Computed values

Q: What does r2SCAN+rVV10 give for the reaction Si-O + NH3 → Si-NH2 + H-O of one molecule with one Si-O bond in densified amorphous SiO2 (mean over 3 typical bonds) (remark: barely checked against measurements; the glass is a bond-switching model; probably about 0.2 eV too low, to judge by coupled cluster on molecules; at some sites the attacked bond doesn't fully break; at some sites a higher saddle may lie on the way; at some sites it includes the molecule's move from another atom, where it may react more easily)?
A: The transition-state energy above the molecule's lowest state beside the bond is 2.13 eV.

Q: What does rev-vdW-DF2//r2SCAN+rVV10 give for the etch step (*Ge)GeH(OH)2 + HF(g) → *GeH + GeHF(OH)2(g) (HF breaking the last Ge-Ge back bond) on H-Ge(111) surface with each top Ge atom singly terminated (in-plane cell area of 1.25 nm²) (remark: r2SCAN+rVV10 missed its lab check on barriers)?
A: The forward barrier from the adsorbed state is 1.77 eV, the TS energy relative to isolated reactants is 1.26 eV and the energy barrier for the back reaction from the adsorbed product complex is 1.46 eV.